First-principles data

Co-Cu-Ag compound CoCuAg (I4mm), external pressure of 8 GPa; HSE; total magnetic moment per atom: 0.77 Bohr magnetons per atom
vanadium nickel silicide VNiSi (Pnma), -3% (010) biaxial strain; GGA-PBEsol; density of states N(E) averaged over approximately EF ± 0.4 eV: 0.835 states/eV per atom; total energy per atom referenced to zero strain: 16.30 meV/atom; ⟨σ∥⟩ (tension positive): -7.941 GPa
Rh-Zn compound Rh₃Zn (Imm2); rMS-RPBEl (remark: doubtful: it includes the strain energy of another functional's geometry); E_form: -0.16 eV per atom
rubidium magnesium manganese fluoride Rb₂MgMnF₆ (P4/mmm), +1.5% (001) biaxial strain; LDA+U (remark: not the ground state); computed bandgap: 3.04 eV